We ran r2SCAN on CuAlCl4 [P-42c] and found that its energy above hull is 0.0 meV/atom, its cohesive energy is 3.51 eV/atom and its density is 2.61 g/cm³.

When RbCdCl3 (rubidium cadmium chloride) [Pnma] is calculated with r2SCAN+rVV10, the energy above hull is 0.0 meV/atom, the cohesive energy is 3.05 eV/atom and the density is 3.80 g/cm³.